## C (Fd-3m, no. 227), under an applied pressure of 6 GPa
PBE results
theoretical band gap: 4.15 eV
experimental value: C (diamond, Fd-3m) at ambient pressure: band gap = 5.4 eV (298 K)

## layered hexagonal ScN
B3LYP results
theoretical band gap: 1.87 eV
experimental value: ScN (Fm-3m): band gap = 0.9 eV